DFT results

| Formula | System | Theory | Final length of the W-S bond formed in the reaction [Å] | Final length of the H-O bond formed in the reaction [Å] |
|---|---|---|---|---|
| α-cristobalite SiO₂(101) at a hydroxyl coverage of 4.9 nm⁻² (one OH per silanol Si) | reaction O-WF5* + H2S → O-WF4(SH)* + HF (co-reactant's ligand exchange; following O-H* + WF6 → O-WF5* + HF; the grafted W is bonded to one O of the surface), 1.63 nm² cell | r2SCAN+rVV10 | 2.38 | 0.97 |